Simulation summary

PBEsol run on La3Sn4Bi in I4/mcm finished: near-Fermi-level density of states (DOS, window half-width ≈ 0.4 eV) = 0.592 states/eV per atom
PBEsol run on orthorhombic SrCa2ZnN in Pmmm, no. 47, C_N center, sublattice concentration 1/6 finished: near-Fermi-level density of states (DOS, window half-width ≈ 0.4 eV) = 0.755 states/eV per atom
OFR2 run on cubic K2TaSnO6 in Fm-3m, no. 225 finished: near-Fermi-level density of states (DOS, window half-width ≈ 0.4 eV) = 0.505 states/eV per atom
HSE06 run on tetragonal Pt5Au4 in I4/mmm, no. 139 finished: near-Fermi-level density of states (DOS, window half-width ≈ 0.4 eV) = 0.596 states/eV per atom
v2-sregTM run on triclinic V2AlGa2 in P1, no. 1 finished: near-Fermi-level density of states (DOS, window half-width ≈ 0.4 eV) = 0.470 states/eV per atom
TM run on cubic Ti6Al2N in Fm-3m, no. 225 finished: near-Fermi-level density of states (DOS, window half-width ≈ 0.4 eV) = 1.052 states/eV per atom
HSEsol run on hexagonal Hf4GeC2S in P-6m2, no. 187 finished: near-Fermi-level density of states (DOS, window half-width ≈ 0.4 eV) = 0.250 states/eV per atom
HISS run on hexagonal BaCo2Ga9 in P6/mmm, no. 191, Vac_Ga^{0} center (2-fold site), 24 atoms/cell finished: near-Fermi-level density of states (DOS, window half-width ≈ 0.4 eV) = 0.296 states/eV per atom
PBEsol run on L12 TaCo3, Al_Ta center, sublattice concentration 1/8 finished: near-Fermi-level density of states (DOS, window half-width ≈ 0.4 eV) = 1.218 states/eV per atom
HSEsol run on tetragonal YRuPO in P4/nmm, no. 129 finished: near-Fermi-level density of states (DOS, window half-width ≈ 0.4 eV) = 0.210 states/eV per atom
HSE06 run on trigonal InGa5N5Sb in P3m1, no. 156, Vac_Ga^{0} center (site 5 of 5), 36 atoms/cell finished: near-Fermi-level density of states (DOS, window half-width ≈ 0.4 eV) = 0.128 states/eV per atom
r²SCAN run on RhPtCuAl in F-43m, Mn substituting for Cu, 1 in 8 finished: near-Fermi-level density of states (DOS, window half-width ≈ 0.4 eV) = 0.333 states/eV per atom, spin polarisation near the Fermi level = -2.56 %, net μ_spin per cell = 4.838 Bohr magnetons, largest on-site spin moment = 4.028 Bohr magnetons
r²SCAN run on antiperovskite Ni3InN, Sc_In center, sublattice concentration 1/8 finished: near-Fermi-level density of states (DOS, window half-width ≈ 0.4 eV) = 0.418 states/eV per atom
r2SCAN+SOC run on tetragonal Ti2Ag in I4/mmm, no. 139, Li_Ag center, sublattice concentration 1/9 finished: near-Fermi-level density of states (DOS, window half-width ≈ 0.4 eV) = 0.765 states/eV per atom
r²SCAN run on Ir4Si5 in P21/m finished: near-Fermi-level density of states (DOS, window half-width ≈ 0.4 eV) = 0.168 states/eV per atom
PBEsol run on rhombohedral Hf4MoC5 in R-3m, no. 166, Y_Hf center (site 1 of 2), sublattice concentration 1/16 (remark: doubtful: the cells may differ in a second way, such as a distortion that only some of them made, so their differences needn't come from the stated change) finished: near-Fermi-level density of states (DOS, window half-width ≈ 0.4 eV) = 0.248 states/eV per atom